DFT results

SiO2 (amorphous, 4.1 surface F per nm²), surface O atom (bonded to Si, and to Hf of the adsorbate; 0.1 Å below the adsorbate-free surface's top heavy atom) beside reacted Hf(OMe)4 (split into C3H9HfO3 (on O) and CH3O (on Si)), coverage = 0.69/nm2 by PBEsol ΔSCF on r²SCAN+rVV10 geometries (remark: its lab check passed, but had no case like this; one small patch, and a learned potential made the glass; the surface is metastable, as it has a lower form; other products may be lower) => O 1s core ionization energy (relative to the vacuum level of the surface with no adsorbate, calibrated using one experimental peak) 537.10 eV, O 1s core-level shift with respect to the substrate line -1.67 eV